Simulation summary

1. O adsorbed on clean Ta(110), coverage 13.0 nm⁻², 0.92 nm² slab cell: r2SCAN+rVV10 (remark: from a provisional projection) mean O-Ta ICOHP for added O bonded to 3 Ta -4.83 eV, mean ICOBI per O–Ta bond, added O with 3 Ta neighbours 0.58